Simulation summary

pseudomorphic vanadium on face-centred cubic cobalt (111) by PBEsol (remark: the same calculation in r2SCAN+rVV10 missed its lab check on wetting; a layer relaxed to another structure in this method) => energy per atom for the first ML to go subsurface, under the outermost substrate layer -0.35 eV
fully strained (unrelaxed in-plane) epitaxial Pd layer on Pt(110) by r²SCAN+rVV10 (remark: this method missed its lab check on wetting; the program warned about an electronic state; the slab's magnetism may be an artefact) => energy per atom for the first ML to go subsurface, under the outermost substrate layer 0.25 eV
pseudomorphic Fe on Au(110) by rev-vdW-DF2 (remark: the same calculation in r2SCAN+rVV10 missed its lab check on wetting; a layer relaxed to another structure in this method; a form with a torn or sheared substrate is lower) => energy per atom for the first ML to go subsurface, under the outermost substrate layer -0.24 eV
fully strained (unrelaxed in-plane) epitaxial Ag layer on Pd(110) by r²SCAN+rVV10 (remark: this method missed its lab check on wetting; the slab's magnetism may be an artefact) => energy per atom for the first ML to go subsurface, under the outermost substrate layer 0.38 eV